DFT (PBEsol) run on SrAgBi [P-6m2] finished: C13 = 13.76 GPa, C33 = 56.22 GPa, C44 = 13.78 GPa, Poisson's ratio (Hill) = 0.289, polycrystalline P-wave velocity = 3.050 km/s, polycrystalline transverse sound velocity = 1.662 km/s
DFT (PBEsol) run on ScB6As7 [R3] finished: C13 = 73.68 GPa, C33 = 245.5 GPa, C44 = 42.37 GPa, Poisson's ratio (Hill) = 0.315, polycrystalline P-wave velocity = 5.940 km/s, polycrystalline transverse sound velocity = 3.086 km/s
hybrid DFT (HSE06) run on TaAg3 [P-6m2] finished: C13 = 64.28 GPa, C33 = 188.3 GPa, C44 = 28.56 GPa, Poisson's ratio (Hill) = 0.346, polycrystalline P-wave velocity = 3.798 km/s, polycrystalline transverse sound velocity = 1.845 km/s
DFT (PBEsol) run on Sr₂CoPt₃Si₄ [P-4m2] finished: C13 = 100.5 GPa, C33 = 178.5 GPa, C44 = 68.50 GPa, maximum atom-resolved spin moment = 0.772 μ_B, Poisson's ratio (Hill) = 0.313, polycrystalline P-wave velocity = 4.693 km/s
PBEsol+D3 run on Ca₄As₂HBr [R-3m] finished: C13 = 28.39 GPa, C33 = 34.32 GPa, C44 = 32.57 GPa, Poisson's ratio (Hill) = 0.257, polycrystalline P-wave velocity = 4.319 km/s, polycrystalline transverse sound velocity = 2.469 km/s
hybrid DFT (HSE06) run on MgAu2CoC [P4/mmm] (remark: doubtful: the run may have ended in a false, metastable or unconverged electronic or spin state) finished: C13 = 62.71 GPa, C33 = 240.6 GPa, C44 = 16.07 GPa
HSE06+D3(BJ) run on 1T-PdSe₂ finished: C13 = 58.89 GPa, C33 = 91.49 GPa, C44 = 37.08 GPa, Poisson's ratio (Hill) = 0.304, polycrystalline P-wave velocity = 4.185 km/s, polycrystalline transverse sound velocity = 2.220 km/s
hybrid DFT (HSE06) run on Yb2O2S [P-3m1], at 3 GPa finished: C13 = 94.82 GPa, C33 = 248.2 GPa, C44 = 98.08 GPa, Poisson's ratio (Hill) = 0.270, polycrystalline P-wave velocity = 5.378 km/s, polycrystalline transverse sound velocity = 3.019 km/s
DFT (r2SCAN) run on Co₃Pd₂ [P4/mmm] finished: C13 = 151.1 GPa, C33 = 271.0 GPa, C44 = 113.1 GPa, maximum atom-resolved spin moment = 2.139 μ_B, Poisson's ratio (Hill) = 0.371, polycrystalline P-wave velocity = 5.135 km/s
DFT (PBEsol) run on Ba₂Fe₂OSe₂H₂ [I4/mmm] finished: C13 = 39.39 GPa, C33 = 60.63 GPa, C44 = 38.08 GPa, maximum atom-resolved spin moment = 3.249 μ_B, Poisson's ratio (Hill) = 0.269, polycrystalline P-wave velocity = 4.186 km/s
HISS+SOC run on InAsS₄ [I-4] finished: C13 = 18.07 GPa, C33 = 33.39 GPa, C44 = 17.70 GPa, Poisson's ratio (Hill) = 0.242, polycrystalline P-wave velocity = 3.147 km/s, polycrystalline transverse sound velocity = 1.837 km/s
DFT (PBEsol) run on RbAlSbH [P6₃mc] finished: C13 = 11.74 GPa, C33 = 40.34 GPa, C44 = 16.00 GPa, Poisson's ratio (Hill) = 0.235, polycrystalline P-wave velocity = 3.780 km/s, polycrystalline transverse sound velocity = 2.223 km/s